The reaction AlEt3 → AlEt2* + Et* (AlEt3 = triethylaluminium) at a full inhibitor layer of (dimethylamino)trimethylsilane (bound by SiMe3(NMe2) → SiC5H14N* + ½ H2; 1.9 per nm²), less one molecule per cell, on pristine Ru(0001) (1.57 nm² periodic slab, gas held at 10 Pa) was studied in transition-state theory on optB88-vdW//r2SCAN+rVV10 (remark: not checked against measurements; with estimated vibrations), where its Arrhenius parameter Ea for the rate constant from the adsorbed state at 250 °C equals 0.09 eV, its log10(k/s⁻¹) from the adsorbed state at 250 °C equals 12.2 and its log10 of forward reaction events per site per second at 250 °C, disregarding the reverse reaction equals 4.3.
Within transition-state theory on optB88-vdW//r2SCAN+rVV10, the reaction Ru(chd)(CO)3 → Ru(chd)(CO)2* + CO* (Ru(chd)(CO)3 = tricarbonyl(1,3-cyclohexadiene)ruthenium) on bare W(110) (1.13 nm² cell, gas at 10 Pa) (remark: r2SCAN+rVV10 missed its lab check on sticking probabilities) is found to have an Arrhenius parameter Ea for the rate constant from the adsorbed state at 250 °C of 0.37 eV, a log10(k/s⁻¹) from the adsorbed state at 250 °C of 9.6, a log10(k_rev/s⁻¹) at 250 °C of 7.1 and a log10 of forward reaction events per site per second at 250 °C, disregarding the reverse reaction of 4.2.